DFT results

## CH3 adsorbed on Ru(0001) precovered with 13.8 O per nm², 1.02 nm² cell
rev-vdW-DF2 results
remark: this method missed its lab check on clean surfaces
ΔE_ads (negative for stable adsorption): -1.10 eV
change in adsorption energy relative to the clean surface (positive = weaker binding): 1.39 eV

## clean amorphous Al2O3 with adsorbed SiH4, molecular adsorption, coverage 0.90 nm⁻²
r2SCAN+rVV10 results
remark: not checked against measurements; one small patch, and a learned potential made the glass; at best metastable, as a reacted form is lower in r2SCAN+rVV10
binding energy to the surface (negative if bound): -0.40 eV

## NH3 adsorbed on Mo(110) already carrying 3.6 Br adatoms per square nanometre, 1.12 nm² surface supercell
r2SCAN+rVV10//rev-vdW-DF2 results
remark: the same calculation in rev-vdW-DF2 missed its lab check on clean surfaces
ΔE_ads (negative for stable adsorption): -1.18 eV
change in adsorption energy relative to the clean surface (positive = weaker binding): 0.03 eV

## HCl on the α-cristobalite SiO2(101) facet with 4.9 Si–CH3 moieties per nm², molecular adsorption, coverage 0.61 nm⁻²
ωB97M-V//r2SCAN+rVV10 results
remark: not checked against measurements
binding energy to the surface (negative if bound): -0.30 eV

## W(CO)6 on Si(100)-(2×1) with each dimer atom capped by a single Cl, molecular adsorption, coverage 0.85 nm⁻²
RPBE-D3//r2SCAN+rVV10 results
remark: not checked against measurements
binding energy to the surface (negative if bound): -0.15 eV

## N2O/anatase TiO2(101) adsorption system with a bare substrate, molecular adsorption, coverage 0.86 nm⁻²
r2SCAN+rVV10 results
binding energy to the surface (negative if bound): -0.52 eV

## Ti(OMe)4 adsorbed on bare TiN(100), molecular adsorption, coverage 0.86 nm⁻²
rev-vdW-DF2 results
remark: the same calculation in r2SCAN+rVV10 missed its lab check; counts from the monomer, though the vapour can be largely dimers
binding energy to the surface (negative if bound): -3.74 eV

## O/β-Si3N4(0001) (6.0 NH2 nm⁻², 6.0 NH nm⁻²), adsorbate surface density 0.67 × 10¹⁸ m⁻²
rev-vdW-DF2//r2SCAN+rVV10 results
remark: not checked against measurements; at best metastable, as a reacted form is lower in r2SCAN+rVV10
binding energy to the surface (negative if bound): -2.74 eV
adsorption energy relative to ½ O2: 0.35 eV

## SiH3(NMe2) adsorbed on a free monolayer of WSe2, molecular adsorption, coverage 0.66 nm⁻²
r2SCAN+rVV10 results
remark: not checked against measurements
binding energy to the surface (negative if bound): -0.44 eV

## SO2 on hydroxylated monoclinic HfO2(-111) with 2.3 terminal and 2.3 bridging OH per nm², molecular adsorption, coverage 0.76 nm⁻²
r2SCAN+rVV10 results
remark: not checked against measurements
binding energy to the surface (negative if bound): -1.72 eV

## Ru(EtCp)2 adsorbed on bare Ni(111), molecular adsorption, coverage 1.20 nm⁻²
rev-vdW-DF2 results
remark: the same calculation in r2SCAN+rVV10 missed its lab check; partly dissociated, with a bond stretched by over 18%
binding energy to the surface (negative if bound): -1.39 eV